First-principles data

compound & symmetry & case & theory & remark & result \\
\hline
InGaSb2 & P3m1 & (11-20) surface, 9.1 Å film & SCAN & doubtful: it includes the strain energy of another functional's geometry & surface energy 0.40 J/m² \\
PtPdSi$_2$ & Pmn2$_1$ & - & DFT (r2SCAN) & - & formation energy -0.61 eV per atom \\
Cd2SSe & R3m & (11-20) surface, 4.2 Å film & DFT-PBEsol & - & theoretical smallest direct gap 1.981 eV \\
Ti$_2$CrN$_3$ & I4/mmm & - & DFT-PBE & - & formation energy -1.31 eV per atom \\